Simulation summary

regular Si-Si bond near the SiO2/Si0.5Ge0.5(001) interface with Si0.5Ge0.5 strained to Si, 1.6 Å into the Si0.5Ge0.5 from interface 1, total charge 0, reaction: Si-Si + H2 → Si-H + H-Si by r2SCAN + harmonic transition-state theory (remark: one path at one site in one model; only H's modes are counted; no tunnelling; not checked against measurements) → kinetic isotope effect on the reverse rate, hydrogen over deuterium (at 125 °C) 3.0, kinetic isotope effect on the reverse rate, hydrogen over deuterium (at 400 °C) 2.0
near-interface trivalent carbon defect (C in place of a top-layer Si, bound to three C) in model 4 of the polar-face SiO2/4H-SiC stack, 0.9 Å into the 4H-SiC from interface 1, the Si face, (0001), of 4H-SiC against SiO2, total charge 0, reaction: C-H → bare C + H in a nearby bond by r2SCAN + harmonic transition-state theory (remark: one path at one site in one model; the products have a lower arrangement; only H's modes are counted; no tunnelling; the same calculation in HSE06 missed its lab check) → kinetic isotope effect on the reverse rate, hydrogen over deuterium (at 125 °C) 1.5, kinetic isotope effect on the reverse rate, hydrogen over deuterium (at 400 °C) 1.4
near-interface N vacancy in Al2O3/Al0.25Ga0.75N(0001), 4.0 Å into the Al0.25Ga0.75N from interface 1, the Ga face, (0001), of Al0.25Ga0.75N against Al2O3, total charge +2, reaction: H in the N vacancy → the vacancy + H on a nearby anion by r2SCAN + harmonic transition-state theory (remark: one path at one site in one model; the products have a lower arrangement; only H's modes are counted; no tunnelling; not checked against measurements) → kinetic isotope effect on the reverse rate, hydrogen over deuterium (at 125 °C) 3.9, kinetic isotope effect on the reverse rate, hydrogen over deuterium (at 400 °C) 2.4
Si dangling bond (two Si and one O back bonds) near the interface of HfO2 on Si(001) with a SiO2 interlayer, 0.5 Å into the Si from interface 4, the lower (001) face of Si against SiO2, total charge 0, reaction: Si-H + NH3 → Si-NH2 + H2 by r2SCAN + harmonic transition-state theory (remark: one path at one site in one model; the products have a lower arrangement; only H's modes are counted; no tunnelling; not checked against measurements) → kinetic isotope effect on the reverse rate, hydrogen over deuterium (at 125 °C) 2.4, kinetic isotope effect on the reverse rate, hydrogen over deuterium (at 400 °C) 2.2
near-interfacial V_O in an amorphous SiO2/InGaZnO4 bilayer, both layers amorphous, 1.2 Å into the amorphous InGaZnO4 from interface 2, total charge +2, reaction: H in the O vacancy + H on a nearby anion → the vacancy + H2 by r2SCAN + harmonic transition-state theory (remark: one path at one site in one model; the bonds that change differ from those named; may include a change elsewhere in the stack; only H's modes are counted; no tunnelling; not checked against measurements) → kinetic isotope effect on the reverse rate, hydrogen over deuterium (at 125 °C) 1.9, kinetic isotope effect on the reverse rate, hydrogen over deuterium (at 400 °C) 1.9
As_2O≡Ga• near Al2O3 on cation-terminated In0.5Ga0.5As(001), 0.5 Å into the In0.5Ga0.5As from interface 2, the lower cation-terminated (001) face of In0.5Ga0.5As against Al2O3, total charge 0, reaction: Ga-H → bare Ga + H in a nearby bond by r2SCAN + harmonic transition-state theory (remark: one path at one site in one model; the bonds that change differ from those named; the products have a lower arrangement; only H's modes are counted, with one too many at the saddle; no tunnelling; not checked against measurements) → kinetic isotope effect on the reverse rate, hydrogen over deuterium (at 125 °C) 1.7, kinetic isotope effect on the reverse rate, hydrogen over deuterium (at 400 °C) 1.3
an N dangling bond (backed by two Si) near the interface of Si3N4 on Si(001), 3.1 Å into the amorphous Si3N4 from interface 1, total charge 0, reaction: N• + H2 → N-H + H by r2SCAN + harmonic transition-state theory (remark: one path at one site in one model; the products have a lower arrangement; only H's modes are counted; no tunnelling; not checked against measurements) → kinetic isotope effect on the reverse rate, hydrogen over deuterium (at 125 °C) 2.9, kinetic isotope effect on the reverse rate, hydrogen over deuterium (at 400 °C) 2.1
near-interfacial V_O in an amorphous HfO2/In2O3 bilayer, both layers amorphous, 0.3 Å into the amorphous In2O3 from interface 2, total charge 0, reaction: the O vacancy + H2 → 2 H on its cations by r2SCAN + harmonic transition-state theory (remark: one path at one site in one model; an end point may not be fully relaxed; only H's modes are counted; no tunnelling; not checked against measurements) → kinetic isotope effect on the reverse rate, hydrogen over deuterium (at 125 °C) 2.1, kinetic isotope effect on the reverse rate, hydrogen over deuterium (at 400 °C) 1.7
near-interfacial V_O in an amorphous Al2O3/InGaZnO4 bilayer, both layers amorphous, 2.0 Å into the amorphous Al2O3 from interface 1, total charge +1, reaction: H in the O vacancy → the vacancy + H on a nearby anion by r2SCAN + harmonic transition-state theory (remark: one path at one site in one model; the products have a lower arrangement; only H's modes are counted; no tunnelling; not checked against measurements) → kinetic isotope effect on the reverse rate, hydrogen over deuterium (at 125 °C) 4.5, kinetic isotope effect on the reverse rate, hydrogen over deuterium (at 400 °C) 2.4
As dangling bond (backed by two Ga and one As) near the interface of Al2O3 on As-terminated GaAs(001), 1.6 Å into the GaAs from interface 2, the lower As-terminated (001) face of GaAs against Al2O3, total charge 0, reaction: As• + H2 → As-H + H by r2SCAN + harmonic transition-state theory (remark: one path at one site in one model; the bonds that change differ from those named; the released atom ends up bonded, not free; only H's modes are counted, with one too many at the saddle; no tunnelling; not checked against measurements) → kinetic isotope effect on the reverse rate, hydrogen over deuterium (at 125 °C) 2.4, kinetic isotope effect on the reverse rate, hydrogen over deuterium (at 400 °C) 1.5
near-interfacial V_O in an amorphous Al2O3/InGaZn4O7 bilayer, both layers amorphous, 2.1 Å into the amorphous Al2O3 from interface 2, total charge +1, reaction: H in the O vacancy → the vacancy + H on a nearby anion by r2SCAN + harmonic transition-state theory (remark: one path at one site in one model; only H's modes are counted; no tunnelling; not checked against measurements) → kinetic isotope effect on the reverse rate, hydrogen over deuterium (at 125 °C) 4.9, kinetic isotope effect on the reverse rate, hydrogen over deuterium (at 400 °C) 2.7
near-interfacial V_O in an amorphous HfO2/InGaZnO4 bilayer, both layers amorphous, 2.4 Å into the amorphous InGaZnO4 from interface 1, total charge +1, reaction: H in the O vacancy → the vacancy + H on a nearby anion by r2SCAN + harmonic transition-state theory (remark: one path at one site in one model; the products have a lower arrangement; only H's modes are counted; no tunnelling; not checked against measurements) → kinetic isotope effect on the reverse rate, hydrogen over deuterium (at 125 °C) 4.5, kinetic isotope effect on the reverse rate, hydrogen over deuterium (at 400 °C) 2.5
a regular O atom near the interface of amorphous HfO2 on amorphous In3GaZn2O8, 2.8 Å into the amorphous In3GaZn2O8 from interface 2, total charge +1, reaction: O-H → H on another O, sought towards the channel's middle by r2SCAN + harmonic transition-state theory (remark: one path at one site in one model; an end point may not be fully relaxed; the products have a lower arrangement; only H's modes are counted, with one too many at the saddle; no tunnelling; not checked against measurements) → kinetic isotope effect on the reverse rate, hydrogen over deuterium (at 125 °C) 2.6, kinetic isotope effect on the reverse rate, hydrogen over deuterium (at 400 °C) 1.7
normal Si-O bond near the interface of a-La2O3 on a-SiO2, 2.7 Å into the amorphous SiO2 from interface 1, total charge 0, reaction: Si-O + a free H atom → Si• + H-O by r2SCAN + harmonic transition-state theory (remark: one path at one site in one model; an end point may not be fully relaxed; may include a change elsewhere in the stack; more than one step, with one saddle converged; only H's modes are counted, with one too many at the saddle; no tunnelling; not checked against measurements) → kinetic isotope effect on the reverse rate, hydrogen over deuterium (at 125 °C) 1.1, kinetic isotope effect on the reverse rate, hydrogen over deuterium (at 400 °C) 1.0
an O vacancy near the interface of monoclinic HfO2(001) on amorphous SiO2, 2.2 Å into the amorphous SiO2 from interface 1, total charge 0, reaction: among the atoms of Si-Si + a free H atom, a step that breaks Si-Si and Si-O and forms Si-H by r2SCAN + harmonic transition-state theory (remark: one path at one site in one model; a more direct path may be much lower; only H's modes are counted; no tunnelling; not checked against measurements) → kinetic isotope effect on the reverse rate, hydrogen over deuterium (at 125 °C) 4.3, kinetic isotope effect on the reverse rate, hydrogen over deuterium (at 400 °C) 2.3
normal Zn-O bond near the interface of a-HfO2 on a-InGaZn4O7, 0.2 Å into the amorphous HfO2 from interface 1, total charge 0, reaction: Zn-O + H2 → Zn-H + H-O by r2SCAN + harmonic transition-state theory (remark: one path at one site in one model; an end point may not be fully relaxed; only H's modes are counted; no tunnelling; not checked against measurements) → kinetic isotope effect on the reverse rate, hydrogen over deuterium (at 125 °C) 2.3, kinetic isotope effect on the reverse rate, hydrogen over deuterium (at 400 °C) 1.8
Si dangling bond with mixed Ge/O/Si backbonding near the interface of a HfO2/SiO2 stack on Si0.75Ge0.25(001) pseudomorphic to Si, 0.6 Å into the Si0.75Ge0.25 from interface 1, the upper (001) face of Si0.75Ge0.25 against SiO2, total charge 0, reaction: Si• + HF → Si-F + H by r2SCAN + harmonic transition-state theory (remark: one path at one site in one model; the released atom ends up bonded, not free; only H's modes are counted, with one too many at the saddle; no tunnelling; not checked against measurements) → kinetic isotope effect on the reverse rate, hydrogen over deuterium (at 125 °C) 1.1, kinetic isotope effect on the reverse rate, hydrogen over deuterium (at 400 °C) 1.1
SiO2/Si(001) (model 2), Si dangling bond (backed by three Si, a centre of the Pb family) near the interface, 1.2 Å into the Si from interface 2, total charge 0, reaction: Si-H + HF → Si-F + H2 by r2SCAN + harmonic transition-state theory (remark: one path at one site in one model; the products have a lower arrangement; only H's modes are counted; no tunnelling; not checked against measurements) → kinetic isotope effect on the reverse rate, hydrogen over deuterium (at 125 °C) 1.7, kinetic isotope effect on the reverse rate, hydrogen over deuterium (at 400 °C) 1.8
N3≡Si• dangling bond near the Si3N4/GaN polar-face interfaces, 5.1 Å into the amorphous Si3N4 from interface 2, the N face, (000-1), of GaN against Si3N4, total charge 0, reaction: Si• + HF → Si-F + H by r2SCAN + harmonic transition-state theory (remark: one path at one site in one model; a higher saddle may be missing; more than one step, with one saddle converged; only H's modes are counted; no tunnelling; not checked against measurements) → kinetic isotope effect on the reverse rate, hydrogen over deuterium (at 125 °C) 1.3, kinetic isotope effect on the reverse rate, hydrogen over deuterium (at 400 °C) 1.4
regular bond between two silicon atoms near the Si(001)/Si4O5N2 interface, 0.1 Å into the amorphous Si4O5N2 from interface 2, total charge 0, reaction: Si-Si + HF → Si-F + H-Si by r2SCAN + harmonic transition-state theory (remark: one path at one site in one model; only H's modes are counted; no tunnelling; not checked against measurements) → kinetic isotope effect on the reverse rate, hydrogen over deuterium (at 125 °C) 2.6, kinetic isotope effect on the reverse rate, hydrogen over deuterium (at 400 °C) 1.9
near-interfacial V_O in an amorphous HfO2/InGa3Zn2O8 bilayer, both layers amorphous, 0.1 Å into the amorphous HfO2 from interface 2, total charge +2, reaction: H in the O vacancy + H on a nearby anion → the vacancy + H2 by r2SCAN + harmonic transition-state theory (remark: one path at one site in one model; only H's modes are counted; no tunnelling; not checked against measurements) → kinetic isotope effect on the reverse rate, hydrogen over deuterium (at 125 °C) 2.4, kinetic isotope effect on the reverse rate, hydrogen over deuterium (at 400 °C) 2.1
interfacial Si dangling bond with two Si and one Ge neighbours at HfO2/SiO2 on Si0.5Ge0.5(001) coherently strained to Si, 0.6 Å into the Si0.5Ge0.5 from interface 4, the lower (001) face of Si0.5Ge0.5 against SiO2, total charge 0, reaction: Si• + H2 → Si-H + H by r2SCAN + harmonic transition-state theory (remark: one path at one site in one model; the released atom ends up bonded, not free; the products have a lower arrangement; only H's modes are counted; no tunnelling; the same calculation in HSE06 missed its lab check) → kinetic isotope effect on the reverse rate, hydrogen over deuterium (at 125 °C) 3.3, kinetic isotope effect on the reverse rate, hydrogen over deuterium (at 400 °C) 2.0
near-interfacial V_O in an amorphous Al2O3/InGa3Zn2O8 bilayer, both layers amorphous, 2.6 Å into the amorphous InGa3Zn2O8 from interface 1, total charge +1, reaction: H in the O vacancy → the vacancy + H on a nearby anion by r2SCAN + harmonic transition-state theory (remark: one path at one site in one model; the products have a lower arrangement; only H's modes are counted; no tunnelling; not checked against measurements) → kinetic isotope effect on the reverse rate, hydrogen over deuterium (at 125 °C) 5.2, kinetic isotope effect on the reverse rate, hydrogen over deuterium (at 400 °C) 2.7